Calculated properties

According to DFT (LDA), a neutral Zn vacancy in Y3Zn4Ga4 intermetallic (No. 12) (supercell of 33 atoms) has a DOS near E_F (about ±0.4 eV) of 0.375 states/eV per atom.
According to rVV10, TaW3SSe7 (Cm) has a heat of formation of -0.57 eV atom⁻¹.
At the DFT-PBEsol level, the (110) surface of Hf3Ru2Ni (P4/mmm) (11.3 Å film) shows a computed band-gap energy of 0.00 eV.
At the DFT-r2SCAN level, Ti6TlSnC2 (titanium thallium tin carbide) (No. 225) shows a DOS near E_F (about ±0.4 eV) of 0.855 states/eV per atom, a Voigt–Reuss–Hill shear modulus of 74.17 GPa, an E_VRH of 192.5 GPa, a ΔE_mix vs. Pm-3m Ti3SnC and Pm-3m Ti3TlC of -9.738 meV per atom, an isotropic Poisson ratio (VRH) of 0.297 and a longitudinal acoustic velocity (polycrystalline average) of 6.089 km/s.
At the EAM (force field) level, AgAuAl intermetallic (No. 42) shows a volume per atom of 17.3 Å³/atom.
According to DFT-HSE06, MnAl10Au2 intermetallic (No. 1) (close dopant pair) (remark: doubtful: it includes the strain energy of another functional's geometry) has a pair interaction energy (negative = attractive) of -1.095 eV.
At the DFT-PBEsol level, the (010) surface of CoPt2Ni3 (Cm) (7.9 Å film) shows a DOS near E_F (about ±0.2 eV) of 1.395 states/eV per atom, a spin polarization near the Fermi level of -70.69 % and a largest atomic spin magnetic moment of 2.065 Bohr magnetons.
At the DFT-HSE06 level, SrPb3Sb2O (Imm2) shows a computed band-gap energy of 0.17 eV.